First-principles data

Calculations on Zr2AlN (zirconium aluminum nitride) (space group P63/mmc) with PBEsol yield a formation energy per atom of -1.21 eV per atom.

Calculations on HfZrNb2N4 (hafnium zirconium niobium nitride) (space group Cmmm) with PBE (remark: doubtful: it includes the strain energy of another functional's geometry) yield a formation energy per atom of -1.37 eV per atom.

With rev-vdW-DF2, we obtain for Hf2VN3 (hafnium vanadium nitride) (space group P-3m1) (remark: doubtful: it includes the strain energy of another functional's geometry) a formation energy per atom of -1.79 eV per atom.

With PBEsol, we obtain for intermetallic LiAg7 (space group Fm-3m) a formation energy per atom of -0.07 eV per atom.

With PBEsol, we obtain for intermetallic AgMo (space group P4/nmm) a formation energy per atom of 0.41 eV per atom.

With PBEsol, we obtain for ordered In0.75Ga0.25Sb (space group P-43m) a formation energy per atom of -0.08 eV per atom.

With PBEsol, we obtain for AuAg2Ga (space group P-6m2) a formation energy per atom of -0.05 eV per atom.

Calculations on double perovskite barium magnesium tungstate with PBEsol yield a formation energy per atom of -2.84 eV per atom.

Calculations on K4Mg4SbP3 (space group I4mm) with PBEsol yield a formation energy per atom of -0.62 eV per atom.

Calculations on Li2CaPbO4 (lithium calcium lead oxide) (space group I-42m) with PBEsol yield a formation energy per atom of -1.87 eV per atom.

Calculations on Cd2HgSSe2 (space group I-4m2) with r²SCAN (remark: doubtful: it includes the strain energy of another functional's geometry) yield a formation energy per atom of -0.58 eV per atom.

With PBEsol, we obtain for half-Heusler NbFeBi (space group F-43m) a formation energy per atom of -0.02 eV per atom.